r2SCAN gives an N dangling-bond site backed by two Si with F added, close to the Si3N4/polar-GaN interfaces (Si3N4/GaN interface #2 (N-polar, (000-1)), 2.5 Å on the amorphous Si3N4 side) (remark: one site in one model; the site was built around H, so may be tight; a lower structure may be missing; the passivant doesn't stay bonded at the defect; the defect moves or rebonds away from this site; not checked against measurements) a binding energy of F relative to a free F atom (positive if bound), charge state +1 before and after binding of 5.77 eV, a binding energy of F relative to a free F atom (positive if bound), charge state 0 before and after binding of 5.14 eV, a binding energy with respect to free atomic fluorine (positive if favorable) for a Fermi level at the GaN valence band edge of 6.03 eV, an Eb vs. free F atom (EF = Ev + Eg/2 in GaN, > 0 if bound) of 5.72 eV and a binding energy relative to an isolated F atom with the Fermi level at the conduction band minimum of GaN (positive = bound) of 4.30 eV. HSE06 predicts that a •N≡Ga3 dangling bond with an added F, near the interface of SiO2 on polar-face Al0.25Ga0.75N (SiO2/Al0.25Ga0.75N interface 2, nitrogen-polar (000-1) orientation of the Al0.25Ga0.75N, 1.1 Å into the Al0.25Ga0.75N) (remark: one site in one model; the defect moves or rebonds away from this site; the site was built around H, so may be tight; a lower structure may be missing; the passivant also bonds to other atoms; not checked against measurements) has a binding energy of F relative to a free F atom (positive if bound), charge state +1 before and after binding of -0.53 eV. HSE06 gives N_O with added F near the a-HfO2/a-In2O3 interface (5.5 angstroms inside the In2O3 (amorphous) from interface 1) (remark: one site in one model; includes a wider rearrangement of the stack; a lower state of another sort isn't counted; an unsure charge correction; not checked against measurements) an energy released on binding a free F atom, with the Fermi level at the conduction-band minimum of amorphous In2O3 of 3.60 eV. r2SCAN gives oxygen vacancy with incorporated fluorine near the interface between amorphous HfO2 and the amorphous SiO2 beneath it (2.0 angstroms inside the HfO2 (amorphous) from interface 1) (remark: one site in one model; not checked against measurements) an energy released on binding a free F atom, with the Fermi level at the conduction-band minimum of amorphous HfO2 of 4.85 eV. HISS gives C_O with added F near the a-HfO2/a-InGaZnO4 interface (3.1 angstroms inside the InGaZnO4 (amorphous) from interface 1) (remark: one site in one model; includes a wider rearrangement of the stack; an unsure charge correction; not checked against measurements) a F binding energy with EF at the valence band edge of a-InGaZnO4 (free-atom reference, positive = bound) of 1.16 eV, a binding energy of F relative to a free F atom (positive if bound), Fermi level at midgap of amorphous InGaZnO4 of 2.93 eV and an energy released on binding a free F atom, with the Fermi level at the conduction-band minimum of amorphous InGaZnO4 of 4.71 eV. HSE06 gives an interfacial N dangling bond backed by two Si and one Al, with F added, in Si3N4 on the polar faces of Al0.25Ga0.75N (d = 1.1 Å into a-Si3N4 from the metal-polar (0001) Al0.25Ga0.75N interface (#1)) (remark: one site in one model; the carrier is trapped on other atoms nearby; the site was built around H, so may be tight; a lower structure may be missing; a nearby site is lower; a lower state of another sort isn't counted; not checked against measurements) a binding energy of F relative to a free F atom (positive if bound), charge state 0 before and after binding of 1.74 eV and a binding energy with respect to free atomic fluorine (positive if favorable) for a Fermi level at the Al0.25Ga0.75N valence band edge of 1.74 eV. HISS predicts that an In dangling bond (backed by two P and one O) with added F near the interface of Al2O3 on In-terminated InP(001) (0.3 Å into the InP from interface 2, the lower cation-terminated (001) face of InP against Al2O3) (remark: one site in one model; the defect moves or rebonds away from this site; the site was built around H, so may be tight; a lower structure may be missing; the passivant also bonds to other atoms; not checked against measurements) has a binding energy with respect to free atomic fluorine (positive if favorable) for a Fermi level at the InP valence band edge of 3.80 eV, an Eb vs. free F atom (EF = Ev + Eg/2 in InP, > 0 if bound) of 4.65 eV and a binding energy relative to an isolated F atom with the Fermi level at the conduction band minimum of InP (positive = bound) of 5.50 eV.